Calculated properties

compound	case	method	remark	core-level Ir 4f7/2 binding energy (from the Fermi level, calibrated to one measured line) [eV]	core-level Ir 4f7/2 binding-energy shift (relative to the substrate's own line) [eV]
bare Ir(111)	surface Ir atom (bonded to 9 Ir, and to C of the adsorbate; 0.2 Å above the adsorbate-free surface's top heavy atom; one of 2 alike) beside the adsorbed product of the step W(CO)5* → W(CO)4* + CO* (earlier: W(CO)6 dissociates at its bond to CO), coverage 0.98 per nm²	PBEsol ΔSCF on r2SCAN+rVV10 geometries	its lab check passed, but had no case like this; the product may have lower forms	61.03	0.22